When unstrained GaSe (γ, R3m) is measured, the highest zone-centre phonon is 307.4 cm⁻¹ (single crystal, 298 K, A1 mode, Raman scattering). At the DFT (LDA) level, gamma-GaSe in R3m, #160 (under +4.5% shear between [11-20] and [1-100]) (remark: without LO-TO splitting) shows an ω_max(Γ) of 316 cm-1. At the TM level, RbAg2YCl6 in R-3, #148 shows a conduction-band effective mass of 0.47 mₑ. At the MS0 level, Ca2La4Sn2PN in I4/mmm, #139 shows a formation energy per atom of -0.9 eV atom⁻¹. At the HSE12s level, CdTl4Sb4Se in R3m, #160 shows a V/N of 36 Å³/atom. At the DFT-PBEsol level, Pb3GeS4 in Amm2, #38 (constrained to the Pb3SnS4 lattice) shows a theoretical band-gap energy of 1.0 eV. According to GW (G0W0 from r2SCAN), AgHg2GaSe2S2 in Cm, #8 has a theoretical direct band gap of 0.581 eV. At the DFT-r2SCAN level, SnSi7 in Amm2, #38 (uniaxial strain ∥ [001]: +1.5%) shows a lowest optical phonon frequency at Γ (imaginary shown as negative) of 68.16 cm-1, a Tr(κL)/3 at 300 K of 49.80 W/mK and an isotopically pure lattice thermal conductivity κ_pure at 300 K, averaged over x, y and z of 55.31 W/mK. At the MACE-MPA-0 (machine-learned potential) level, BaPt2Cu4 in I4/mmm, #139 shows an elastic stiffness c44 of 23.74 GPa, a Voigt-Reuss-Hill Poisson ratio ν_VRH of 0.353, an aggregate compressional wave velocity VP of 3.663 km/s, a transverse sound velocity vt of the polycrystalline aggregate of 1.748 km/s and an elastic Debye temperature θD of 227.9 K. At the DFT-r2SCAN level, Ir2NiPt2 in R-3m, #166 shows a V/N of 14 Å³/atom. According to DFT-PBEsol, Rb2CaMgAs2 in P-4m2, #115 has a lowest optical phonon frequency at Γ (imaginary shown as negative) of 62.77 cm-1. At the DFT-r2SCAN level, NiCN2 in R-3m, #166 (-4.5% (0001) biaxial strain, out-of-plane dimension fixed) (remark: doubtful: two programs disagree under PBEsol) shows a largest on-site spin moment of 1.451 μ_B, an energy difference ΔE with respect to the unstrained lattice of 34.08 meV atom⁻¹ and an average in-plane stress (tensile positive) of -13.61 GPa. At the DFT-PBEsol level, CaBi2O4 in C2/m, #12 shows a lowest optical phonon frequency at Γ (imaginary shown as negative) of 63.22 cm-1, an average electronic part of the relative permittivity of 5.029 and a direction-averaged n(0) of 2.243. According to rVV10, L12 CrPt3 has a formation energy per atom of -0.2 eV atom⁻¹. At the DFT-HSE06 level, MnFePdGa in F-43m, #216 (remark: doubtful; without LO-TO splitting) shows an ω_max(Γ) of 243 cm-1. At the r2SCAN+rVV10 level, RuIr2Zn6Pd3 in Cmmm, #65 (remark: doubtful: it includes the strain energy of another functional's geometry) shows a formation energy per atom of -0.4 eV atom⁻¹. At the r2SCAN+SOC level, Mg2PtAg in P4/mmm, #123 shows a D(E) averaged from about 0.2 eV below to about 0.2 eV above EF of 0.307 states/eV per atom and an average electron speed at the Fermi level of 8.164 10⁵ m/s. At the HSEsol level, InGaSe3 in Cc, #9 shows a conduction-band effective mass of 0.16 mₑ. According to r2SCAN+SOC, Cu2CdSnS2Te2 in Fmm2 (at 1 GPa) (remark: doubtful: the gap is so narrow that the bands may be crossed or inverted) has a theoretical direct band gap of 0.029 eV. According to AM05, Zn5SSe3Te in Imm2, #44 (remark: doubtful) has a direction-averaged hole mass mh (harmonic mean) of 0.280 mₑ. At the DFT-PBEsol level, CdHg3STe3 in Amm2 shows a lowest optical phonon frequency at Γ (imaginary shown as negative) of 14.05 cm-1. At the MACE-MPA-0 (machine-learned potential) level, AlPOSe3 in P1, #1 shows a formation energy per atom of -0.9 eV atom⁻¹. At the DFT-r2SCAN level, Hf3TaC2N2 in Cmmm shows a D(E) averaged from about 0.2 eV below to about 0.2 eV above EF of 0.267 states/eV per atom. According to DFT-r2SCAN, Si7C in P-4m2 (-2.4% biaxial strain in the (110) plane) has an out-of-plane strain ε⊥ for the (110) orientation of 1.727 %. According to SG4, Ga4P2AsSb in P3m1 (-1% uniaxial strain along [1-100]) has a V/N of 22 Å³/atom.